Relaxed structures from a DFT study of an ordered monolayer of the phosphonic acid C12H27O3P (R-PO(OH)2 → RPO3H* + H*, R = dodecyl, H* on a surface anion) on bare GaN(10-10)

They can include metastable forms, forms that only their symmetry keeps from distorting, and reference structures, such as a clean host or a free molecule. Many lattices were held, and may come from another functional. Learned potentials proposed many of the starting structures, and made any amorphous part.

A slab (24 C, 40 Ga, 54 H, 40 N, 6 O and 2 P atoms), relaxed in rev-vdW-DF2 with the first 40 atoms held:
166
Lattice="-13.6372 -1.5158 0 -0.3234 -6.0632 0 0 0 48" pbc="T T F"
N -5.444 -6.62 1
N -13.497 -5.104 1
N -2.652 -5.104 1
N -10.705 -3.588 1
N -7.912 -2.072 1
Ga -12.642 -6.679 1.248
Ga -9.85 -5.163 1.248
Ga -7.057 -3.647 1.248
Ga -4.265 -2.131 1.248
Ga -1.473 -0.616 1.248
Ga -4.343 -5.317 1.797
Ga -12.396 -3.802 1.797
Ga -1.551 -3.802 1.797
Ga -9.604 -2.286 1.797
Ga -6.812 -0.77 1.797
N -10.855 -6.64 1.881
N -8.063 -5.125 1.881
N -5.271 -3.609 1.881
N -13.324 -2.093 1.881
N -2.479 -2.093 1.881
N -4.051 -5.856 3.729
N -12.104 -4.341 3.729
N -1.259 -4.341 3.729
N -9.312 -2.825 3.729
N -6.519 -1.309 3.729
Ga -11.179 -6.043 3.779
Ga -0.334 -6.043 3.779
Ga -8.387 -4.527 3.779
Ga -5.595 -3.012 3.779
Ga -2.803 -1.496 3.779
N -12.261 -7.38 4.649
Ga -5.745 -6.065 4.622
N -9.469 -5.864 4.649
Ga -2.953 -4.549 4.622
N -6.677 -4.348 4.649
Ga -11.006 -3.033 4.622
Ga -0.161 -3.033 4.622
N -3.885 -2.832 4.649
Ga -8.214 -1.517 4.622
N -1.093 -1.316 4.649
Ga -12.557 -6.816 6.514
N -5.446 -6.622 6.486
Ga -9.778 -5.302 6.515
N -13.493 -5.104 6.486
N -2.658 -5.094 6.502
Ga -6.992 -3.778 6.511
N -10.696 -3.579 6.493
Ga -4.189 -2.277 6.524
N -7.932 -2.067 6.495
Ga -1.401 -0.744 6.509
Ga -7.151 -6.817 7.407
Ga -4.372 -5.303 7.411
N -8.086 -5.093 7.446
Ga -12.394 -3.786 7.4
Ga -1.553 -3.77 7.401
N -5.301 -3.592 7.428
N -13.332 -2.068 7.433
N -2.476 -2.055 7.438
N -10.864 -6.623 7.463
Ga -9.609 -2.279 7.462
N -12.097 -4.341 9.227
N -6.527 -1.301 9.227
Ga -11.174 -6.043 9.311
N -4.057 -5.883 9.3
Ga -8.38 -4.545 9.304
N -1.237 -4.37 9.287
Ga -5.575 -2.99 9.311
Ga -13.632 -1.53 9.282
Ga -2.822 -1.528 9.331
N -9.315 -2.838 9.357
Ga -3.026 -4.43 9.96
N -3.886 -2.842 10.128
Ga -5.767 -6.074 10.197
N -9.46 -5.892 10.204
Ga -13.783 -4.555 10.162
N -6.667 -4.352 10.164
Ga -11.027 -3.062 10.247
Ga -8.175 -1.526 10.24
N -11.927 -1.336 10.188
N -1.083 -1.337 10.172
H -6.845 -4.085 11.15
H -12.474 -7.121 11.161
H -9.559 -5.582 11.19
H -1.112 -1.09 11.18
O -5.69 -6.641 11.949
O -13.293 -5.06 11.879
O -7.521 -1.987 11.929
O -11.05 -3.81 11.964
H -4.349 -2.779 12.363
H -2.659 -4.434 12.746
P -12.468 -3.954 12.688
O -13.201 -2.643 12.744
P -6.725 -0.852 12.731
O -7.877 -5.673 12.889
H -11.759 -6.714 13.349
H -4.143 -5.196 13.367
C -4.178 -3.023 13.42
C -3.441 -4.358 13.543
H -6.223 -3.717 13.702
H -10.296 -5.782 13.77
H -3.526 -2.215 13.808
C -11.311 -6.053 14.114
C -5.514 -3.007 14.169
C -12.159 -4.784 14.253
C -6.162 -1.618 14.265
H -1.157 -0.146 14.398
H -10.201 -2.591 14.462
H -13.161 -5.022 14.655
H -5.464 -0.886 14.713
C -2.751 -4.522 14.9
H -11.692 -4.064 14.944
H -7.04 -1.655 14.926
H -1.932 -3.78 14.972
H -8.933 -1.5 14.976
H -2.716 -0.587 15.117
C -2.208 -5.919 15.18
H -5.367 -3.363 15.206
C -9.899 -1.927 15.295
C -11.215 -6.839 15.422
H -9.103 -4.592 15.599
H -12.216 -7.22 15.704
H -3.469 -4.252 15.699
H -7.777 -3.488 15.898
H -13.654 -3.174 15.998
H -10.893 -6.166 16.242
C -8.7 -3.89 16.354
H -7.857 -6.495 16.599
C -1.548 -6.034 16.555
H -0.722 -5.299 16.626
C -9.691 -2.746 16.568
H -6.489 -5.39 16.728
H -1.517 -2.098 16.818
C -0.682 -1.371 16.832
H -10.66 -3.149 16.924
C -7.35 -5.8 17.294
H -2.273 -5.752 17.344
H -6.069 -2.333 17.385
H -9.327 -2.082 17.377
H -12.462 -4.773 17.513
H -4.704 -1.213 17.503
C -8.315 -4.661 17.617
H -9.221 -5.065 18.11
H -4.544 -4.278 18.137
C -13.551 -3.015 18.147
H -12.697 -2.31 18.138
C -5.547 -1.647 18.08
H -7.851 -3.968 18.347
H -3.174 -3.152 18.26
C -13.037 -4.433 18.397
C -6.828 -6.59 18.493
H -0.259 -3.61 18.48
C -4.037 -3.565 18.809
H -11.112 -6.373 19.002
H -0.56 -1.185 18.99
H -7.357 -0.958 19.054
H -6.313 -5.904 19.194
C -4.989 -2.454 19.252
H -11.286 -3.89 19.54
C -12.156 -4.565 19.64
H -3.645 -4.136 19.666
H -5.829 -2.889 19.825
C -11.677 -5.998 19.873
H -4.466 -1.771 19.947
H -12.529 -6.68 20.028
H -12.718 -4.212 20.525
H -11.021 -6.073 20.754

A slab (24 C, 40 Ga, 54 H, 40 N, 6 O and 2 P atoms), relaxed in rev-vdW-DF2 with the first 40 atoms held:
166
Lattice="-2.1454 10.6106 0 -8.053 1.5158 0 0 0 48" pbc="T T F"
N -2.328 0.959 1
N -7.589 3.991 1
N -4.797 5.507 1
N -2.005 7.022 1
N -7.266 10.054 1
Ga -6.734 2.416 1.248
Ga -3.942 3.932 1.248
Ga -1.15 5.448 1.248
Ga -6.411 8.479 1.248
Ga -3.619 9.995 1.248
Ga -1.228 2.262 1.797
Ga -6.489 5.293 1.797
Ga -3.697 6.809 1.797
Ga -8.957 9.841 1.797
Ga -6.165 11.357 1.797
N -4.948 2.455 1.881
N -2.155 3.97 1.881
N -7.416 7.002 1.881
N -4.624 8.518 1.881
N -9.885 11.549 1.881
N -0.935 1.723 3.729
N -6.196 4.754 3.729
N -3.404 6.27 3.729
N -8.665 9.302 3.729
N -5.873 10.818 3.729
Ga -0.011 0.02 3.779
Ga -5.272 3.052 3.779
Ga -2.48 4.567 3.779
Ga -7.74 7.599 3.779
Ga -4.948 9.115 3.779
Ga -2.63 1.514 4.622
N -6.354 1.715 4.649
N -3.561 3.231 4.649
Ga -7.89 4.546 4.622
Ga -5.098 6.062 4.622
N -8.822 6.263 4.649
Ga -2.306 7.578 4.622
N -6.03 7.778 4.649
N -3.238 9.294 4.649
Ga -7.567 10.609 4.622
N -2.349 0.96 6.494
Ga -6.651 2.277 6.515
Ga -3.874 3.792 6.514
N -7.589 3.99 6.484
Ga -1.077 5.314 6.511
N -4.801 5.512 6.501
N -2.008 7.028 6.486
Ga -6.332 8.341 6.526
Ga -3.55 9.862 6.512
N -7.252 10.066 6.494
Ga -1.245 2.27 7.396
N -2.174 3.992 7.433
Ga -6.514 5.31 7.403
Ga -3.702 6.845 7.404
N -7.441 7.02 7.436
Ga -8.953 9.86 7.404
N -9.894 11.573 7.425
N -4.955 2.476 7.47
N -4.631 8.561 7.458
Ga -6.169 11.359 7.474
N -0.939 1.714 9.216
N -8.657 9.312 9.225
Ga -0.014 0.011 9.268
Ga -5.255 3.026 9.324
Ga -2.465 4.537 9.282
N -6.189 4.723 9.293
N -3.389 6.242 9.286
Ga -7.715 7.622 9.324
Ga -4.975 9.097 9.367
N -5.885 10.823 9.377
Ga -5.176 6.198 9.947
N -6.359 1.7 10.184
N -3.539 3.208 10.212
Ga -7.912 4.541 10.162
N -8.812 6.248 10.151
Ga -2.288 7.577 10.164
N -6.04 7.776 10.183
N -3.22 9.276 10.172
Ga -2.579 1.498 10.255
Ga -7.603 10.574 10.272
H -6.593 1.994 11.148
H -9.004 6.498 11.14
H -3.583 3.497 11.206
H -3.265 9.553 11.175
O -1.739 6.995 11.837
O -7.749 3.853 11.869
O -1.935 1.085 11.957
O -7.714 10.014 12.04
P -1.048 2.183 12.716
P -9.104 9.648 12.726
O -1.785 3.488 12.824
O -1.953 9.321 12.873
H -7.556 7.209 13.218
H -6.642 2.29 13.425
H -6.563 8.532 13.839
C -7.427 7.888 14.081
C -8.669 8.77 14.238
H -0.939 0.422 14.31
C -0.469 1.417 14.259
C -6.993 2.778 14.346
H -5.588 5.886 14.347
H -6.509 3.77 14.389
H -4.94 0.935 14.458
H -1.505 6.654 14.505
H -8.521 9.518 15.034
H -0.861 2.031 15.087
H -4.982 7.307 15.205
C -5.709 6.475 15.278
C -7.118 7.062 15.328
C -5.082 1.476 15.415
H -4.424 2.365 15.354
H -7.869 6.256 15.438
C -6.546 1.913 15.525
H -3.705 4.581 15.518
H -5.245 10.147 15.458
H -9.333 11.624 15.562
H -7.213 7.7 16.229
H -2.503 0.905 16.407
H -3.233 6.01 16.444
C -5.353 10.663 16.434
H -6.705 2.448 16.481
H -6.035 4.734 16.526
C -3.905 5.129 16.461
C -5.355 5.607 16.481
H -3.338 8.728 16.503
C -6.78 11.194 16.573
H -1.914 3.209 16.697
H -7.476 10.338 16.668
H -5.538 6.179 17.412
H -4.721 1.14 17.526
C -3.508 9.226 17.48
H -2.829 10.099 17.495
C -2.098 3.766 17.636
H -1.421 4.641 17.603
H -1.499 7.268 17.608
H -5.635 8.839 17.562
C -4.955 9.711 17.561
H -4.223 3.367 17.673
C -3.548 4.244 17.652
H -8.173 3.353 17.851
H -5.111 10.216 18.536
H -3.744 4.797 18.592
H -3.809 7.399 18.603
C -1.68 7.795 18.566
C -3.131 8.275 18.617
H -9.057 10.187 18.564
H -7.707 7.371 18.728
C -1.735 2.885 18.83
C -8.344 3.903 18.797
H -7.655 4.769 18.771
H -2.421 2.016 18.864
H -6.338 1.946 19
H -3.31 8.782 19.585
H -1.985 6.003 19.736
C -7.907 7.911 19.669
C -9.358 8.39 19.728
H -7.207 8.761 19.715
H -1.908 3.447 19.768
C -6.53 2.515 19.925
H -5.826 3.364 19.939
H -0.61 0.616 19.993
C -7.978 3.001 19.975
H -7.667 7.231 20.501
H -9.534 8.924 20.681
H -6.287 1.86 20.776
H -8.155 3.548 20.919
